Computed values

The ligand transfer F* + AlCl(CH3)2 → Cl* + AlF(CH3)2, which hands Cl to the added Al atom (originally bonded to 5 F; already with 2 Cl in place of as many F) on α-AlF3(01-12) with a single AlF3 ad-unit (surface area of 1.92 nm² per cell) was studied in r²SCAN+rVV10, where its length of the new Cl-Al bond in the product equals 2.39 Å.